Simulation summary

CCSD(T) with a fixed core hole on r2SCAN+rVV10 geometries run on gaseous isocyanic acid (HNCO), C atom (bonded to O and N), isolated molecular species finished: C 1s chemical shift referenced to the carbon atom bonded to 4 H in the free CH4 molecule = 5.10 eV
r2SCAN with semicore states run on amorphous mixed oxide of indium, gallium and zinc in the atomic proportions 2:3:1, Ga atom (bonded to 4 O at 1.80 to 1.94 Å), defect-free, melt-quenched sample 5 (remark: such values missed their lab check; a learned potential made the glass) finished: ⁷¹Ga quadrupole coupling constant (C_Q) = 28.1 MHz
RPBE on r2SCAN geometries run on NbSi2 (P6222), dissolved Fe, rich limits set by the pure elements or spontaneous vacancies, ignoring other compounds (remark: not checked against measurements) finished: equilibrium interstitial diffusion activation energy Q in the Nb-rich limit, measured from its lowest-energy site = 3.01 eV, equilibrium interstitial diffusion activation energy Q in the Si-rich limit, measured from its lowest-energy site = 3.34 eV
DFT (PBEsol) run on GaAs(100)-(2×2), ending in As-S pairs, band of the As-S stretch of S bonded to As and two Ga (one mode per cell), in-plane cell area of 1.3 nm² (remark: not checked against measurements; rough, from few k-points) finished: IR intensity per cell summed over both in-plane directions = 2.5 km/mol
RPBE//r2SCAN+rVV10 run on F-terminated Si(100)-(2×1) (one F per dimer atom), etch step Cl2(g) → Cl (on a further Si and a further Si) + Cl (on the site's own Si), with the surface's Si-Si parted (the first reaction of Cl2 near the Si-Si back bond of (*Si)2SiF2; once the site has reacted with 1 F2), simulation cell of 1.18 nm² (remark: r2SCAN+rVV10 missed its lab check on barriers; a lower path may exist; another bond may react more easily) finished: intrinsic activation barrier (referenced to the adsorbed reactants) = 0.71 eV, ΔE‡ measured from the separated reactants = 0.92 eV, Ea,rev = 1.18 eV, largest energy rise from any state to a later one on the reaction profile (overall barrier) = 0.92 eV
r2SCAN ΔSCF on r2SCAN+rVV10 geometries run on α-cristobalite SiO2(101) with 4.9 Q³ silanols/nm², C atom (in C7H9O3Ru; bonded to H, O and 2 C; one of 2 alike) of the adsorbed product of the step O-Ru(EtCp)* + O3 → O-Ru(EtCpO3)* (earlier: Ru(EtCp)(dmpd) binds at O-H and loses dmpd as Hdmpd; dmpd = 2,4-dimethylpentadienyl), coverage 0.61 × 10¹⁴ cm⁻² (remark: not checked against measurements; the product may have lower forms) finished: core-level C 1s binding-energy shift (relative to C bonded to H, 2 C and Ru in gaseous Ru(EtCp)(dmpd), C-C 1.43 Å, C-Ru 2.22 Å) = 2.10 eV, initial-state part of the C 1s shift (relative to C bonded to H, 2 C and Ru in gaseous Ru(EtCp)(dmpd), C-C 1.43 Å, C-Ru 2.22 Å) = 2.15 eV, final-state (screening) part of the C 1s shift (relative to C bonded to H, 2 C and Ru in gaseous Ru(EtCp)(dmpd), C-C 1.43 Å, C-Ru 2.22 Å) = -0.05 eV
DFT (r2SCAN) run on vacancy-compensated Ba-doped ZrO2 (monoclinic, P21/c) with 6.25% Ba on cation sites and 3.12% vacancies on O sites, Zr30Ba2O62 SQS supercell, one configuration, matched to the polar phase's (111) plane at 0% biaxial strain, own lowest-energy orientation (remark: not checked against measurements; the monoclinic phase is strongly distorted) finished: ΔE relative to the polar Pca2_1 film = 47.2 meV per formula unit
DFT (r2SCAN) run on ordered Hf0.5Zr0.5O2 (Pc), W-Y pair (W_Hf–Y_Hf), ordered alloy, lowest-energy configuration for each charge state (remark: the supercell may bias an open shell's anisotropy; not checked against measurements) finished: lowest principal value of the force dipole tensor at defect charge q = -1, Fermi level at the top of the valence band (positive when it dilates the crystal) = 3.7 eV, intermediate principal value of the elastic dipole tensor (positive = expansive) for charge state -1, Fermi level at the VBM = 7.0 eV, largest elastic dipole eigenvalue at charge -1, Fermi energy at the valence-band maximum (positive if the lattice expands) = 10.5 eV
DFT (r2SCAN) run on a-InGaZnO4 (cooling rate 3 K/ps), O atom (bonded to 3 In and 1 Zn; 3.38 Å from the defect) at an O vacancy (charge 0; the missing O was bonded to 1 In, 1 Ga and 1 Zn; nearest metals Zn at 1.5 Å, In at 1.6 Å, Ga at 2.6 Å, Ga at 3.3 Å and In at 3.7 Å) (remark: such values missed their lab check; a learned potential made the glass) finished: ¹⁷O quadrupolar coupling constant C_Q = -2.18 MHz, quadrupolar asymmetry parameter ηQ = 0.64
PBEsol on rescaled r2SCAN geometries run on tetragonal CuAl2 intermetallic (I4/mcm), free-standing (100) nanofilm (thickness 0.8 nm), 8 atomic planes, both surfaces truncated at the Al plane 1.09 Å above the next Al plane, ordered array of 3.5 O adatoms per nm² on the upper surface, current in the [001] direction at 300 K (remark: not checked against measurements; partly reconstructed from the ideal cut) finished: ballistic electrical conductance per unit transverse length = 5.05 G₀/nm, Sharvin conductance per unit cross section GSh/A = 0.488 ×10¹⁵ S/m², ballistic conductance per unit area relative to bulk = 0.427, bulk-normalized conductivity (CRTA, same τ as bulk) = 0.261, ballistic conductance ratio G/G_clean (same crystallographic direction) = 0.603
LAK on r2SCAN geometries run on amorphous mixed oxide of indium, gallium and zinc in the atomic proportions 1:1:4, O atom (bonded to 1 Ga and 2 Zn; to 1 In, 1 Ga and 2 Zn without the defect; 3.46 Å from the defect) at an O vacancy (charge +2; the missing O was bonded to 1 In, 1 Ga and 2 Zn; nearest metals Zn at 2.1 Å, Zn at 2.3 Å, Ga at 2.3 Å, In at 2.6 Å and Ga at 2.9 Å) (remark: such values missed their lab check; a learned potential made the glass) finished: ¹⁷O quadrupolar coupling constant C_Q = 2.00 MHz
r2SCAN + one-dimensional multiphonon theory with HSE06 coupling run on tetragonal HfSiO4 (I4_1/amd), F-for-O substitution, spin-polarized, total moment 1 μB at charge state 0 and 0 μB at charge state -1 (remark: one charge is never the lowest (negative U); near or past the s-wave limit, so it only shows fast capture; such values missed their lab check badly, and real capture can be far faster) finished: electron capture cross-section σn at 300 K via direct multiphonon emission, defect charge q = 0 before capture = 7.6e-15 cm²
r2SCAN+rVV10 on rescaled r2SCAN geometries run on IrSi (Pnma), Cl trapped at a vacancy of Ir, Cl next to 4 Si and 1 Ir, including the vacancy's formation, Cl taken from Cl2 gas, removed Ir referred to the pure element (remark: not checked against measurements) finished: dissolution energy neglecting zero-point vibrations = 3.18 eV, ZPE-corrected solution energy (ZPE from r2SCAN) = 3.21 eV
rev-vdW-DF2 run on bare WC(0001), ending in W, ordered monolayer of the carboxylic acid C9H18O2 (R-COOH → RCOO* + ½ H2, R = octyl) (remark: not checked against measurements; a small difference, which magnifies errors; at one density or more, a carboxylate has bent over, and binds through its carbon too) finished: energy change per molecule added on taking the packing density from 3.90 to 4.55 per nm² (negative if energy is released) = -3.1 eV, energy change per molecule added on taking the packing density from 4.55 to 5.47 per nm² (negative if energy is released) = -2.7 eV
HSE06 + transition-state theory with r2SCAN prefactors run on H interstitial in 4:1:1 (In:Sn:Zn) amorphous In-Sn-Zn oxide, 150-atom model no. 1 (remark: a learned potential made the glass; the activation energy is too high, to judge by measurements on In-Ga-Zn oxides) finished: activation energy of the defect's diffusivity at charge +1, 100 to 400 °C = 1.10 eV, log₁₀(D₀ / cm² s⁻¹) for charge state +1, 100–400 °C = -1.2
r2SCAN-D4//ωB97X-D3(BJ) run on ligand redistribution MoH2(O)Cl2(g) + AlH3(g) → MoH3(O)Cl(g) + AlH2Cl(g) (remark: not checked against measurements) finished: enthalpy change of the reaction at 298 K = -68.8 kJ/mol
r2SCAN-D4/SMD//B3LYP-D4 with 12 explicit outer waters run on reaction [Hg(H2O)6]²⁺ + C5H7O2⁻ ⇌ [Hg(C5H7O2)(H2O)3]⁺ + 3 H2O in aqueous solution, ligand, in any protonation state: acetylacetonate (remark: the same calculation in ωB97M-V/SMD missed its lab check; the method's mean absolute error on like measurements is 2.9 log units) finished: log10 of the stability constant at 25 °C = 12.4
HSE06 on r2SCAN geometries run on amorphous In-Zn oxide (In:Zn = 1:1), O atom (bonded to 1 In and 3 Zn; 2.78 Å from the defect) at an O vacancy with one H 4.6 Å away (charge -1; as H on metal; the missing O was bonded to 3 In and 1 Zn; the metals nearest to the vacant site are In at 1.7 Å, In at 2.3 Å, In at 2.5 Å, In at 2.5 Å and Zn at 3.5 Å) (remark: such values missed their lab check; a learned potential made the glass; it may ionize in a larger cell; metals trap two of the electrons, and in HSE06 such forms are almost never as stable as charge +1) finished: ¹⁷O quadrupolar coupling constant C_Q = -1.87 MHz
PW6B95-D3(BJ) on a saddle from the learned potential OrbMol-v2 run on gas-phase addition pathway from CrO2Cl2 + NH3 to Cr(NH2O)(OH)Cl2 (remark: not checked against measurements; DFT didn't confirm this saddle) finished: ΔEel(separated reactants → TS) for step 2 of 2 on the singlet potential energy surface = 60.0 kJ/mol
rev-vdW-DF2 run on WF adsorbate on a tetragonal WSi2(112) slab with Si termination and a pre-existing F adlayer of 14.5 atoms nm⁻², in-plane cell area 1.24 nm² (remark: the surface itself rearranges; the layer rearranges into a lower form than its reference; an adsorbed state may be short-lived; the layer has a lower arrangement that the search missed; may include a further rebuilding of the surface) finished: q_ads (Bader) = 0.10 e, work function shift upon adsorption = 0.03 eV, highest-frequency harmonic mode of the adsorbate = 680 cm^-1
PBEsol ΔSCF on r2SCAN+rVV10 geometries run on bare (100) face of TiN, surface Ti atom (bonded to 5 N, and to B of the adsorbate; level with the adsorbate-free surface's top heavy atom) beside the adsorbed product of the step B2H6 → H* + B2H5* (B2H6 dissociates at its B-H bond), coverage 0.86 × 10¹⁴ cm⁻² (remark: its lab check passed, but had no case like this; the product may have lower forms) finished: Ti 2p3/2 BE shift from the substrate signal = 0.04 eV
optB86b-vdW on r2SCAN geometries run on Ta2C (P-3m1), interstitial Ti (remark: not checked against measurements; a lower, disordered structure isn't counted) finished: dissolution energy of Ti, referenced to bulk Ti = 6.54 eV
DFT (PBEsol) run on single Pt adatom at a densely packed step edge of Rh(100) (remark: the same calculation in r2SCAN+rVV10 missed its lab check on barriers) finished: terrace hopping barrier, upper terrace = 1.094 eV, hopping activation energy along the base of the step = 0.710 eV, activation energy for hopping down over the step edge, starting at the upper edge = 1.308 eV, EES (hopping), descent saddle relative to terrace saddle = 0.234 eV, activation energy for step descent via the exchange mechanism, starting at the upper edge = 1.299 eV, step-edge (Ehrlich–Schwoebel) barrier for interlayer exchange, descent saddle minus terrace saddle = 0.225 eV
DFT (r2SCAN) run on amorphous Ga2O3 (a-Ga2O3), O atom (bonded to 3 Ga; 2.59 Å from the defect) at interstitial H (charge +1; as a hydroxyl; nearest metals Ga at 2.5 Å, Ga at 2.5 Å, Ga at 2.7 Å, Ga at 2.9 Å and Ga at 3.1 Å) (remark: such values missed their lab check; a learned potential made the glass) finished: ¹⁷O quadrupolar coupling constant C_Q = 5.27 MHz, quadrupolar asymmetry parameter ηQ = 0.25